{"compound": "TaLiO2", "space_group": "P63/mmc, hexagonal", "method": "r2SCAN+rVV10", "atomic volume [Å³/atom]": 9.4}